With RPBE-D3//r2SCAN+rVV10, we obtain for H₂ adsorbed on OH-terminated amorphous SiO₂ (4.1 OH nm⁻²) (coverage 0.69 per nm², intact) (remark: the same calculation in r2SCAN+rVV10 missed its lab check; one small patch, and a learned potential made the glass; the surface is metastable, as it has a lower form) an adsorption energy, negative when adsorption is favourable of -0.14 eV.